Calculated properties

With r2SCAN+U, we obtain for LiFe(AsO4)Cl (P21/m) (element: Li) a calculated electronic band gap of the fully Li-deintercalated structure of 0.27 eV.

Calculations on LiCrTiO4 (Imma) (element: Li) with r2SCAN+U yield a calculated electronic band gap of the fully Li-deintercalated structure of 0.73 eV.

Calculations on LiCaFeF6 (P4_2nm) (element: Li) with r²SCAN yield a calculated electronic band gap of the fully Li-deintercalated structure of 0.72 eV.

Calculations on LiCa2Ga (Fm-3m) (element: Li) with r²SCAN yield a calculated electronic band gap of the fully Li-deintercalated structure of 0.00 eV.

Calculations on LiCoP3O9 (P2_1) (element: Li) with r2SCAN+U yield a calculated electronic band gap of the fully Li-deintercalated structure of 1.17 eV.

Calculations on LiCaNiF6 (C2/c) with r²SCAN yield a calculated electronic band gap of the fully Li-deintercalated structure of 2.43 eV.

With r2SCAN+U, we obtain for LiCr(CO3)2 (R-3) (element: Li) a calculated electronic band gap of the fully Li-deintercalated structure of 0.09 eV.